At the LDA on r²SCAN+rVV10 geometries level, a shorted capacitor of polar (Pca21) Hf0.5Zr0.5O2 (111) between Ir(111) electrodes (6 cation planes thick, ordered alloy, fcc Ir strained to fit the film, abrupt single-domain model, polarization counted from cubic fluorite, with 1/2 F added for each outermost cation at its top interface, at the top electrode) (remark: the same calculation in r2SCAN+rVV10 missed its lab check; includes any change in the interface's bonding) shows a change in the interfacial barrier EC − EF on ferroelectric switching (P away from minus toward the electrode) of -0.10 eV.

At the RPBE ΔSCF on r²SCAN+rVV10 geometries level, a surface Al atom (bonded to 11 Al, and to Zn of the adsorbate; 2.3 Å below the adsorbate-free surface's top heavy atom; one of 2 alike) beside the adsorbed product of the step ZnEt* → Zn* + Et* (earlier: ZnEt2 dissociates at its bond to Et) on bare Al(111) (coverage 0.91 per nm²) (remark: its lab check passed, but had no case like this; the product may have lower forms) shows an EB(Al 2p3/2) (EF = 0, calibrated to one experimental line) of 72.68 eV and an Al 2p3/2 binding energy shift relative to the substrate peak of 0.04 eV.